- a Si dangling bond (backed by three O) near the interface of SiO2 on Si(110), 4.3 Å into the amorphous SiO2 from interface 2, total charge 0, reaction: Si-H + H2O → Si-OH + H2: DFT-HSE06 (remark: one path at one site in one model; may include a change elsewhere in the stack; the reactants have a lower arrangement; not checked against measurements) forward activation energy 0.90 eV, reaction energy -1.21 eV
- Ni(CH3N(CH3)CH2CHN(CH3)CH3)* → Ni* + CH3N(CH3)CH2CHN(CH3)CH3* on the Al-terminated NiAl(100) surface: rev-vdW-DF2 (remark: this method missed its lab check) E_a from the adsorbed reactant 1.23 eV